Calculated properties

We ran r2SCAN on the palladium platinum boride PdPt2B2 (space group P6_3/mmc) and found that its total magnetic moment per atom is 0.00 μB/atom.
We ran r2SCAN+rVV10 on Ba3Ag2C6S4 (space group R-3m) and found that its total magnetic moment per atom is 0.00 μB/atom.
We ran r2SCAN+rVV10 on the potassium lutetium bromide K3LuBr6 (space group P2_1/c) and found that its total magnetic moment per atom is 0.00 μB/atom.
When the uranium molybdenum carbide UMoC2 (space group Pnma) is calculated with r2SCAN (remark: the magnetic order is undecided), the total magnetic moment per atom is 0.00 μB/atom.